r²SCAN+rVV10 predicts that Pm-3m RuAl(110) on P42/mnm MoO2(100), fit 3 has a work of separation per unit area of 2.35 J/m², a closest atomic contact across the interface of 1.87 Å and a work function of RuAl minus that of MoO2 of -1.51 eV.

r²SCAN+rVV10 gives Pm-3m LaAlO3(110) on R3m RbIO3(11-20), fit 2 a work of separation per unit area of 0.872 J/m², a closest atomic contact across the interface of 2.00 Å and an interfacial dipole energy of 1.33 eV.